Au8In in C2/m, no. 12, H(i)× center, In-rich limit, 27-atom supercell
functional: PET-MAD-S 1.6 (machine-learned potential)
defect formation energy: 0.85 eV

Cs2SnBr4I2 in I4/mmm, (100) surface, 7.9 Å film
functional: hybrid DFT (HSE06)
surface energy: 0.06 J/m2

K4H4Se2Mo5O23 in C2
functional: DFT (r2SCAN)
calculated widest gap near the Fermi level: 3.222 eV
calculated gap between filled and empty levels: 3.222 eV

AgAl2Te4 in P-42m, neutral N interstitial, 28-atom cell, from the pure elements
functional: WC
remark: doubtful: it includes the strain energy of another functional's geometry
defect formation energy: 0.55 eV

Y2C in Fd-3m, no. 227, (001) surface plane, thickness t = 5.1 Å
functional: DFT (PBEsol)
surface energy: 0.97 J/m2

Mn2B in I4/mcm, no. 140
functional: DFT (r2SCAN)
density of states within about 0.4 eV of the Fermi level: 0.919 states/eV per atom

TaSn3S8 in C2/m, As substituting for S (site 3 of 4), 1 in 24
functional: rVV10
density of states within about 0.4 eV of the Fermi level: 0.193 states/eV per atom

fcc Cu, Cr(Cu) center, site fraction 1/27
functional: HSEsol
density of states within about 0.4 eV of the Fermi level: 0.235 states/eV per atom
net spin moment of the cell: 4.037 μB
largest spin moment on one atom: 3.759 μB

PdNi3Ga3Al in R3, no. 146, C(i)× center, 32-atom cell, chemical potentials of the pure elements
functional: DFT (r2SCAN)
defect formation energy: 2.89 eV

CoPdSn2 in P-3m1, no. 164, (10-10) surface plane, thickness t = 3.4 Å
functional: DFT (PBEsol)
surface energy: 1.30 J/m2

Li2CaPbCl6 in R3, Mg substituting for Li (site 2 of 2), 1 in 8
functional: DFT (PBEsol)
net spin moment of the cell: 1 μB
largest spin moment on one atom: 0.308 μB

Ti5Ru4Rh in P4/mmm, no. 123, (101) surface plane, thickness t = 12.0 Å
functional: hybrid DFT (HSE06)
density of states within about 0.2 eV of the Fermi level: 0.433 states/eV per atom